Calculated properties

crystal; space group; experiment; theory; formation energy from the elements [eV/atom]
(SF3)(BF4); P23; (SF3)(BF4) (phase not stated): formation enthalpy -2025 kJ/mol (298 K); HSE06+D3; -2.3